First-principles data

According to HSE06 hybrid DFT, ordered LiTa2.5Nb0.5O8 (Pc) has a theoretical band gap of 5.20 eV.